Be13C5N2 (#5) was studied in r²SCAN, where its formation energy from the elements equals -0.48 eV per atom. ScPt5Ge (#123) was studied in LDA, where its formation energy from the elements equals -0.84 eV per atom. Rb3LaO3 (#12) was studied in r2SCAN+rVV10, where its formation energy from the elements equals -2.04 eV per atom. Within r2SCAN+rVV10, LiP3 (#11) is found to have a formation energy from the elements of -0.27 eV per atom. Within r2SCANh, B1 zinc monoxide is found to have a formation energy from the elements of -1.57 eV per atom. When ZnO (P63mc) is measured, the formation enthalpy is -348.28 kJ/mol, or -1.8048 eV/atom (298.15 K). YBiTe3 (#148) was studied in r2SCAN+rVV10, where its formation energy from the elements equals -0.88 eV per atom. Within r2SCAN+rVV10, LiCr4Mo(CO)20(C2HNF2)3(CN)F2 (#1) is found to have a formation energy from the elements of -0.74 eV per atom. Within r²SCAN, CmAs (#225) is found to have a formation energy from the elements of -1.62 eV per atom. HfTiC2 (#166) was studied in r²SCAN, where its formation energy from the elements equals -0.99 eV per atom. Within r2SCAN+rVV10, Na2Ba4O5 (#166) is found to have a formation energy from the elements of -2.42 eV per atom. Within r2SCAN+rVV10, CsThRu4Si2P2 (#123) is found to have a formation energy from the elements of -0.87 eV per atom. K3TaO4 (#62) was studied in r2SCAN+rVV10, where its formation energy from the elements equals -2.48 eV per atom. Within HSE, GaB2N3 (#36) is found to have a formation energy from the elements of -0.87 eV per atom. KNaTe (#62) was studied in r2SCAN+rVV10, where its formation energy from the elements equals -1.21 eV per atom. In3GaSb4 (#215) was studied in r2SCAN+rVV10, where its formation energy from the elements equals -0.19 eV per atom. Li2Mg3SnP4 (P-42m) was studied in r²SCAN, where its formation energy from the elements equals -0.68 eV per atom. Within r2SCAN+rVV10, Na4Pt5H2 (P4/mnc) is found to have a formation energy from the elements of -0.14 eV per atom. AuGa3As2Te2 (#115) was studied in r²SCAN, where its formation energy from the elements equals -0.32 eV per atom. Sr23BeZr4O32 (#8) was studied in PBE0, where its formation energy from the elements equals -2.97 eV per atom. V17S32 (R3m) was studied in r²SCAN, where its formation energy from the elements equals -1.06 eV per atom. CrSn6Ge6Te13 (P1) was studied in r²SCAN, where its formation energy from the elements equals -0.12 eV per atom. Within r²SCAN, LiMgAl4V6O16 (#20) is found to have a formation energy from the elements of -2.87 eV per atom. OsSbO4 (C2/c) was studied in r²SCAN, where its formation energy from the elements equals -1.25 eV per atom. Mo2Zn (#11) was studied in r²SCAN, where its formation energy from the elements equals 0.05 eV per atom. Within r²SCAN, TaNbSn (#129) is found to have a formation energy from the elements of -0.04 eV per atom. Ta4Pt5Sn4Ge (#82) was studied in r²SCAN, where its formation energy from the elements equals -0.54 eV per atom. Within r²SCAN, MoCoNi2 (Pmmn) is found to have a formation energy from the elements of 0.00 eV per atom. Within r2SCAN+U, V2Mo3O12 (#60) is found to have a formation energy from the elements of -2.12 eV per atom. Within r2SCAN+rVV10, TlSbSe2 (C2/m) is found to have a formation energy from the elements of -0.39 eV per atom. CsSc3Te5 (P21/m) was studied in r2SCAN+rVV10, where its formation energy from the elements equals -1.49 eV per atom. Within r²SCAN, Mg3Ni2Al (Fd-3m) is found to have a formation energy from the elements of -0.32 eV per atom. GeMoO4 (P21212) was studied in r2SCAN+U, where its formation energy from the elements equals -1.90 eV per atom.